Simulation summary

Task: estimate the hybrid DFT (HSE06) result for Ba4P2O [Cmce, No. 64] (+1% (001) biaxial strain, out-of-plane dimension fixed).
Answer: calculated minimum direct energy gap 1.633 eV, elastic strain energy 1.806 meV per atom and average in-plane stress (σxx + σyy)/2 (tensile > 0) 0.893 GPa

Q: What does DFT (PBEsol) give for V2Ru2PtAu3 [Fmmm]?
A: The νH is 0.304, the speed of sound (longitudinal, polycrystalline) is 4.957 km/s, the aggregate shear-wave velocity VS is 2.630 km/s and the θD from elastic constants is 356.9 K.

Task: estimate the DFT (r2SCAN) result for ordered NbAs0.125P0.875 [Cmm2, No. 35] ((010)-plane biaxial strain: +1.6%) (remark: without LO-TO splitting).
Answer: highest phonon wavenumber at q = 0 (without LO–TO splitting) 379 cm^-1

Q: What does SOGGA give for RaBaSe2 [R-3m, No. 166]?
A: The bulk modulus B0 is 39 GPa.

Task: estimate the SCAN result for ordered InP0.2As0.2Sb0.6 [Imm2, No. 44] (pressure: 1 GPa).
Answer: V/N 30.8 A^3/atom

Task: estimate the hybrid DFT (HSE06) result for CrAlF6 [R-3].
Answer: max. atomic spin moment ms 2.581 Bohr magnetons

Q: What does PET-OMat-S (machine-learned potential) give for Ti3SiC [Pm-3m, No. 221] (using the Ti3GaC cell parameters)?
A: The frequency of the lowest Γ-point optical mode (negative values denote imaginary frequencies) is 115.8 cm^-1.

Task: estimate the hybrid DFT (HSE06) result for Mg2ZrN2 [P-3m1, No. 164] (uniaxial [0001] strain of -2%).
Answer: electronic DOS in a window of about ±0.2 eV centered on the Fermi energy 0.165 states/eV per atom, elastic strain energy 4.174 meV per atom and uniaxial normal stress (compression negative) -4.922 GPa

Task: estimate the TM result for GaAsS4 [I-4, No. 82].
Answer: V/N 22.9 A^3/atom

Task: estimate the DFT (PBEsol) result for BaPbHf2O6 [Cm, No. 8].
Answer: formation energy -2.91 eV atom⁻¹

Task: estimate the DFT (r2SCAN) result for SrMgCu2Zn2 [P-3m1, No. 164] (using the SrMgAu2Zn2 cell parameters) (remark: without LO-TO splitting).
Answer: highest phonon wavenumber at q = 0 (without LO–TO splitting) 222 cm^-1

Q: What does DFT (r2SCAN) give for CaAu3SnGe [P-6m2, No. 187]?
A: The V/N is 22.0 A^3/atom.

Task: estimate the mBEEF result for Sr4SbPBr2 [I-4m2, No. 119].
Answer: V/N 35.2 A^3/atom

Q: What does hybrid DFT (HSE06) give for RuAgZnSn [F-43m, No. 216]?
A: The V/N is 16.2 A^3/atom.

Task: estimate the PET-MAD-S 1.6 (machine-learned potential) result for Mo2RuIr5Al4 [I4/mmm, No. 139] (uniaxial [100] strain of +1.6%).
Answer: V/N 14.0 A^3/atom

Task: estimate the PET-MAD-S 1.6 (machine-learned potential) result for ordered BeZnTe0.5Se1.5 [Pm, No. 6].
Answer: V/N 21.2 A^3/atom

Task: estimate the DFT (PBEsol) result for YLuZr [P3m1, No. 156].
Answer: θD from elastic constants 218.5 K

Task: estimate the TASK result for La2TeSeH2 [P-6m2, No. 187].
Answer: calculated electronic band gap 2.63 eV

Task: estimate the MEAM (force field) result for Mn4Fe3Ni [Fmm2, No. 42].
Answer: bulk modulus B0 152 GPa

Q: What does DFT (PBEsol) give for KGeO6I [P312, No. 149] (remark: without LO-TO splitting)?
A: The highest phonon wavenumber at q = 0 (without LO–TO splitting) is 688 cm^-1.

Task: estimate the DFT (r2SCAN) result for GeCO2Cl [C2/m] (remark: without LO-TO splitting).
Answer: highest phonon wavenumber at q = 0 (without LO–TO splitting) 1695 cm^-1

Q: What does DFT (PBEsol) give for ordered Rb2S0.5Se0.5 [P4/mmm, No. 123]?
A: The bulk modulus B0 is 16 GPa.

Task: estimate the SevenNet-0 (machine-learned potential) result for ZrHfN2 [Pmma].
Answer: V/N 12.0 A^3/atom

Q: What does PET-MAD-S 1.6 (machine-learned potential) give for TaTiB4 [Pmmm, No. 47] (1/1 superlattice)?
A: The Hill-averaged shear modulus GH is 212.4 GPa, the aggregate Young's modulus Y (VRH) is 478.3 GPa, the νH is 0.126, the speed of sound (longitudinal, polycrystalline) is 7.617 km/s, the aggregate shear-wave velocity VS is 4.983 km/s and the θD from elastic constants is 787.4 K.

Task: estimate the SevenNet-l3i5 (machine-learned potential) result for Cs2Na3AgF6 [C2, No. 5].
Answer: formation energy -2.43 eV atom⁻¹

Task: estimate the DFT (r2SCAN) result for Ir4Sn3Pb5 [P-43m].
Answer: formation energy -0.03 eV atom⁻¹

Q: What does DFT (PBEsol) give for ordered Sn0.5Si0.5O2 [I-4, No. 82]?
A: The calculated electronic band gap is 3.27 eV.

Q: What does hybrid DFT (HSE06) give for KHg2InSe4 [I222, No. 23] (shear strain of +1.5% between the [100] and [010] directions)?
A: The calculated electronic band gap is 2.22 eV.

Q: What does rVV10 give for LaCl2I [R-3m, No. 166]?
A: The formation energy is -2.33 eV atom⁻¹.

Q: What does hybrid DFT (HSE06) give for Pb2MgCrO6 [I4/m, No. 87]?
A: The formation energy is -1.37 eV atom⁻¹.

Task: estimate the RPA@r2SCAN result for Sc2HfLi [P4/mmm, No. 123] (remark: doubtful: it includes the strain energy of another functional's geometry).
Answer: formation energy 0.10 eV atom⁻¹

Task: estimate the hybrid DFT (HSE06) result for V2RuNiSn2 [I-42d].
Answer: calculated minimum direct energy gap 0.777 eV